Calculated properties

compound  symmetry  system  theory  remark  substitution energy E_sub [eV]
HgZn5S4Se2  P1, triclinic  cadmium-on-zinc substitution (Cd_Zn) (site 1 of 5), 1 in 10  DFT (LDA)  doubtful: it includes the strain energy of another functional's geometry  0.47